Computed values

SrAg2Sn2 [I4/mmm, #139], 119Sn Mössbauer parameters by r2SCAN meta-GGA => δIS (Sn, rel. to CaSnO3 or SnO2) 1.94 mm/s, Mössbauer quadrupole splitting of tin -0.59 mm/s, Vzz at the Sn nucleus 7.07 ×10²¹ V/m², asymmetry parameter η of the Sn EFG tensor 0.00
Hf5FeSn3 [P63/mcm, #193], 119Sn Mössbauer parameters by r2SCAN meta-GGA => δIS (Sn, rel. to CaSnO3 or SnO2) 1.63 mm/s, Mössbauer quadrupole splitting of tin 0.85 mm/s, Vzz at the Sn nucleus -9.50 ×10²¹ V/m², asymmetry parameter η of the Sn EFG tensor 0.69
SrCoSn2 [Cmcm, #63], 119Sn Mössbauer parameters by r2SCAN meta-GGA => δIS (Sn, rel. to CaSnO3 or SnO2) 1.94 mm/s, Mössbauer quadrupole splitting of tin -1.05 mm/s, Vzz at the Sn nucleus 12.5 ×10²¹ V/m², asymmetry parameter η of the Sn EFG tensor 0.27
U2Pt2Sn [P42/mnm, #136], 119Sn Mössbauer parameters by r2SCAN meta-GGA => δIS (Sn, rel. to CaSnO3 or SnO2) 1.92 mm/s, Mössbauer quadrupole splitting of tin -0.16 mm/s, Vzz at the Sn nucleus 1.96 ×10²¹ V/m², asymmetry parameter η of the Sn EFG tensor 0.00
InAl2SnS6 [C2/c], 119Sn Mössbauer spectrum by r2SCAN meta-GGA => δIS (Sn, rel. to CaSnO3 or SnO2) 2.64 mm/s, Mössbauer quadrupole splitting of tin 0.24 mm/s, Vzz at the Sn nucleus -2.87 ×10²¹ V/m², asymmetry parameter η of the Sn EFG tensor 0.42
Ca3AuGa3Sn2 [P-62m, #189], 119Sn Mössbauer parameters by r2SCAN meta-GGA => δIS (Sn, rel. to CaSnO3 or SnO2) 2.01 mm/s, Mössbauer quadrupole splitting of tin 2.06 mm/s, Vzz at the Sn nucleus -24.8 ×10²¹ V/m², asymmetry parameter η of the Sn EFG tensor 0.00
C10H10Br8N2Sn [P-1, #2], 119Sn Mössbauer parameters by r2SCAN+rVV10 => δIS (Sn, rel. to CaSnO3 or SnO2) 1.03 mm/s, Mössbauer quadrupole splitting of tin -0.25 mm/s, Vzz at the Sn nucleus 3.00 ×10²¹ V/m², asymmetry parameter η of the Sn EFG tensor 0.16
Zr5Sn3P [P63/mcm, #193], 119Sn Mössbauer parameters by r2SCAN meta-GGA => δIS (Sn, rel. to CaSnO3 or SnO2) 1.71 mm/s, Mössbauer quadrupole splitting of tin 1.19 mm/s, Vzz at the Sn nucleus -12.6 ×10²¹ V/m², asymmetry parameter η of the Sn EFG tensor 0.94